[N12-SX] AgIn3As2Se2 in P-4m2: volume per atom = 28.3 Å³ per atom
[SOGGA] HfCu in P4/nmm: bulk modulus = 142 GPa
[PBEsol+DMFT] V3S2 in I4/mmm: maximum long-time d-shell magnetic moment in the paramagnetic phase = 0.207 Bohr magnetons, highest instantaneous on-site magnetic moment of the d electrons = 1.847 Bohr magnetons, quasi-particle mass in units of the bare band mass = 1.267
[SCAN] RhGa3 in Pm-3m: near-Fermi-level density of states (DOS, window half-width ≈ 0.2 eV) = 0.550 states/eV per atom